chromium thorium titanium nitride (CrTh$_2$TiN$_6$) [No. 146]
functional: r2SCAN meta-GGA
ΔE$_f$: -1.4 eV/atom

lead(II) zirconate (PbZrO$_3$) [No. 38]
functional: r2SCAN meta-GGA
ΔE$_f$: -2.7 eV/atom

Ti$_2$NbIn intermetallic [No. 225]
functional: r2SCAN meta-GGA
ΔE$_f$: -0.2 eV/atom

La$_3$Bi intermetallic [No. 221]
functional: r2SCAN meta-GGA
ΔE$_f$: -0.6 eV/atom

potassium strontium cadmium antimonide (K$_2$SrCdSb$_2$) [No. 26]
functional: r²SCAN+rVV10
ΔE$_f$: -0.8 eV/atom

ZnPo [P63mc]
functional: r²SCAN+rVV10
ΔE$_f$: -0.3 eV/atom

SrPd$_2$Al$_2$ intermetallic [No. 129]
functional: r2SCAN meta-GGA
ΔE$_f$: -0.8 eV/atom

La2AsH3 [P-3m1]
functional: r2SCAN meta-GGA
ΔE$_f$: -1.1 eV/atom

Zr$_2$ReNi intermetallic [No. 225]
functional: r2SCAN meta-GGA
ΔE$_f$: -0.3 eV/atom

AcSSbTe$_3$ [No. 129]
functional: r²SCAN+rVV10
ΔE$_f$: -1.0 eV/atom

CaSO$_4$·2H$_2$O [No. 15]
functional: r2SCAN meta-GGA
ΔE$_f$: -1.7 eV/atom
experiment: formation enthalpy -482.46 kcal/mol for CaSO4(H2O)2, or -1.7435 eV/atom (298 K)

SrCaPb intermetallic [No. 62]
functional: HSE06 hybrid DFT
ΔE$_f$: -0.6 eV/atom